At the PBEsol level, Zr4BN3 (No. 221) (external pressure of 8 GPa) shows a volume of 12 Å³ per atom.